DFT results

According to r2SCAN+rVV10, C5H22B11NSn (No. 2) has a m*_DOS (electrons) of 4.8 m0, an effective density of states in the conduction band at 300 K of 2.7e+20 per cm³, a splitting between the lowest and second-lowest conduction bands of 0.07 eV, a hole eff. mass of 23 m0, a valence band DOS mass of 13 m0 and an effective valence band density of states (300 K) of 1.2e+21 per cm³. According to r2SCAN, MgGa12Al7 (No. 148) has a spectral width of the hyperbolic regime of 0.00 eV and an average imaginary part of the interband relative permittivity (800–2500 nm) of 139.